With DFT (PBEsol), we obtain for the (110) surface of zinc-blende AlP (F-43m) (13.6 Å film) an electron affinity of 4.72 eV.
With HSE03, we obtain for phosphorus replacing selenium (P_Se) in a sheet of MoSe₂ (7.14% P substitution) an electron affinity of 5.17 eV.
Calculations on the (010) surface of Cd2SSe (Pmc21) (21.9 Å film) with HSE06@PBE yield an electron affinity of 4.46 eV.
With vdW-DF2, we obtain for a (001) surface slab of ZnMgO₂ (~9 Å slab cut parallel to {100} of the cubic parent structure, with Ca occupying the outermost Zn sites) an electron affinity of 0.93 eV.
With DFT (PBE), we obtain for a (100)-oriented orthorhombic Zn₂SeTe surface (Pmn2₁, no. 31) (thickness t = 8.3 Å) an electron affinity of 3.27 eV.
With PBE+D3, we obtain for a sheet of As2Se3 (R-3m) (1 layer) an electron affinity of 4.67 eV.
Calculations on a (001)-oriented rutile HfO₂ surface (P4₂/mnm, no. 136) (thickness t = 6.4 Å) with DFT-LDA yield an electron affinity of 2.79 eV. Experimentally, HfO2 (phase not stated) has an electron affinity of 2.5 eV.
With HSE06 hybrid DFT, we obtain for a (010)-oriented monoclinic Hg₃CdZn₂Te₆ surface (Cm, no. 8) (thickness t = 6.7 Å) an electron affinity of 3.57 eV.